- clean W(110) surface, reaction Mo(PhEt)2 → C16H19Mo* + H* (by C-H scission; Mo(PhEt)2 = bis(ethylbenzene)molybdenum) at a full inhibitor layer of bis(dimethylamino)dimethylsilane (bound by SiMe2(NMe2)2 → SiC4H12N* + C2H6N*; 1.3 per nm²), less one molecule per cell,, 1.48 nm² of surface per supercell: optB88-vdW//r2SCAN+rVV10 (remark: not checked against measurements; crowded by its periodic images) transition-state energy relative to the adsorbed state 0.87 eV
- In<sub>2</sub>O<sub>3</sub> in the amorphous phase, O atom (bonded to 3 In at 2.11 to 2.19 Å), quenched sample no. 2, free of defects: LAK on r2SCAN geometries (remark: such values missed their lab check; a learned potential made the glass) oxygen-17 quadrupolar coupling C_Q 3.78 MHz
- potassium copper selenide (KCu<sub>4</sub>Se<sub>3</sub>) (P4/mmm), geometry optimized at the r²SCAN level: LAK + Boltzmann transport with a constant mean free path (remark: not checked against measurements) three-axis-averaged transverse orbital Δρ/ρ(0) at Bℓ = 100 T nm (ℓ the mean free path) 0.94 %, three-axis-averaged transverse orbital Δρ/ρ(0) at Bℓ = 1000 T nm (ℓ the mean free path) 40 %, orbital Δρ<sub>∥</sub>/ρ<sub>0</sub> averaged over three axes at Bℓ = 100 T·nm 0.32 %, orbital Δρ<sub>∥</sub>/ρ<sub>0</sub> averaged over three axes at Bℓ = 1000 T·nm 4.8 %
- non-crystalline In-Zn oxide of metal composition In:Zn = 1:1, In atom (bonded to 5 O; 3.90 Å from the defect) at an O vacancy (charge +2; the missing O was bonded to 1 In and 3 Zn; nearest metals Zn at 2.3 Å, Zn at 2.3 Å, Zn at 2.5 Å, In at 2.5 Å and Zn at 3.0 Å): r²SCAN (remark: such values missed their lab check, which had only other elements; a learned potential made the glass) ¹¹⁵In quadrupolar coupling constant C_Q 121 MHz, quadrupole asymmetry parameter η 0.81
- gaseous TaOCl⁻, doublet, anion of: chlorooxotantalum: B2GP-PLYP-D3(BJ)//ωB97X-D3(BJ) quartet–doublet electronic energy gap (E<sub>Q</sub> − E<sub>D</sub>) 0.42 eV
- gas-phase dissociative ionization e⁻ + ScCl3(SMe2) → ScCl2(SMe2) + Cl⁺ + 2 e⁻: ωB97M-V//ωB97X-D3(BJ) (remark: not checked against measurements) thermochemical threshold E<sub>th</sub>(0 K) 18.25 eV
- Si2ON2 (Cmc21), Al on Si's site, with the pure elements as reservoirs: rev-vdW-DF2 with HSE06 band edges (remark: not checked against measurements) midgap formation energy -0.37 eV, stable charge state q at midgap E<sub>F</sub> -1 e
- a Ge vacancy near the interface of SiO2 on Si0.75Ge0.25(001) strained to Si, 0.5 Å into the Si0.75Ge0.25 from interface 1, at a site bonded to 1 Ge + 3 Si: HISS (remark: one site in one model; one charge is only metastable; includes a wider rearrangement of the stack; a lower state of another sort isn't counted; the same calculation in HSE06 missed its lab check) thermodynamic charge-state transition energy (0/-2) from the valence band top of Si<sub>0.75</sub>Ge<sub>0.25</sub> 1.90 eV, thermodynamic charge-state transition energy (-1/-2) from the valence band top of Si<sub>0.75</sub>Ge<sub>0.25</sub> 1.91 eV
- a-InGaZnO (In:Ga:Zn = 5:1:3), O atom (bonded to 2 In and 2 Zn; 3.33 Å from the defect) at interstitial H (charge +1; as a hydroxyl; nearest metals In at 2.3 Å, In at 2.5 Å, In at 2.6 Å, Ga at 2.6 Å and In at 3.2 Å): r²SCAN (remark: not checked against measurements; a learned potential made the glass; without the cell's charged background, about 0.2 eV higher per unit of positive charge; with the core hole its sign may differ) O 1s XPS binding energy shift (initial-state approximation) referenced to the mean of all O sites in the defect-free film 0.28 eV, change in the atom's initial-state O 1s binding energy on introducing the defect 0.21 eV
- gas-phase dissociative ionization e⁻ + RhCp(CNMe) → RhCp + CNMe⁺ + 2 e⁻, CNMe: methyl isocyanide: PBE0-D3(BJ)//ωB97X-D3(BJ) (remark: not checked against measurements; a ground state's spin is unsure) thermochemical threshold E<sub>th</sub>(0 K) 13.18 eV
- gaseous ZrCl3(OSiH3)⁺, doublet, cation of: trichloro(siloxo)zirconium: ωB97X-D3(BJ) highest Hirshfeld atomic spin density on any Cl atom 0.50, Hirshfeld spin population on the siloxo ligand 0.00
- a-SiO<sub>2</sub> (4.1 OH/nm²), band of the antisymmetric deformation of CH3 bonded to Si (2 modes per cell) at the reacting site after the step O-H* + SiMe2(NMe2)2 → O-SiMe(NMe2)2* + CH4, computational cell 1.5 nm² in area: r2SCAN+rVV10 (remark: such values missed their lab check in r2SCAN+rVV10; one small patch, and a learned potential made the glass; the product may have lower forms) harmonic band position averaged over modes with intensities as weights 1442 1/cm, harmonic wavenumber ν̃ of the deuterated analogue (D instead of H) 1040 1/cm
- polar orthorhombic (Pca21) Hf0.5Zr0.5O2 with La on 12.5% of the cation sites and Nb on 12.5% of the cation sites, stress-free, one quasi-random Hf12Zr12La4Nb4O64 cell, uniform polarization reversal with the polar and spacer layers swapping roles: r2SCAN+rVV10 mean anion travel with respect to the cation sublattice 0.539 Å, effective charge of an anion over its travel -1.97 e
- the gas-phase ligand exchange Co(CH2CHCH2)(CO)3 + AlH3 → CoH(CO)3 + AlH2(CH2CHCH2): ωB97M-V//ωB97X-D3(BJ) Eckart tunnelling factor κ at 100 °C for the highest TS 1, Eckart tunnelling factor κ at 200 °C for the highest TS 1, Eckart tunnelling factor κ at 300 °C for the highest TS 1, Eckart tunnelling factor κ at 400 °C for the highest TS 1
- the gas-phase reaction SeH(OSiMe3) → Se + SiMe3(OH): transition-state theory on PBE0-D3(BJ) (remark: not checked against measurements; the products need a change of spin) log10 of the high-pressure-limit rate constant in s⁻¹ at 200 °C -5.7, log10 of the high-pressure-limit rate constant in s⁻¹ at 300 °C -2.4, log10 of the high-pressure-limit rate constant in s⁻¹ at 400 °C -0.1
- clean Cu(110) surface, reaction SiMe3(NMe2) → SiMe3* + NMe2* (SiMe3(NMe2) = (dimethylamino)trimethylsilane), 10 Pa gas pressure, 1.08 nm² cell: transition-state theory on rev-vdW-DF2//r2SCAN+rVV10 (remark: this method missed its lab check on sticking probabilities; a lower path may exist; with estimated vibrations) decadic logarithm of the rate coefficient in s⁻¹ for reaction out of the adsorbed state at 250 °C -1.8